DFT results

dried amorphous SiO2 surface with strained, exposed Si and a free OH density of 1.4 nm⁻², surface Si atom (bonded to 4 O and H; 1.5 Å below the adsorbate-free surface's top heavy atom) beside intact adsorbed SiHMe3, adsorption density 0.69 nm⁻² | r2SCAN ΔSCF on r2SCAN+rVV10 geometries (remark: its lab check passed, but had no case like this; one small patch, and a learned potential made the glass; the surface is metastable, as it has a lower form; at best metastable, as a reacted form is lower) | core-level Si 2p3/2 binding energy (from the vacuum level of the adsorbate-free surface, calibrated to one measured line) 109.29 eV | core-level Si 2p3/2 binding-energy shift (relative to the substrate's own line) 0.47 eV | initial-state part of the Si 2p3/2 shift (relative to the substrate's own line) 0.90 eV | final-state (screening) part of the Si 2p3/2 shift (relative to the substrate's own line) -0.43 eV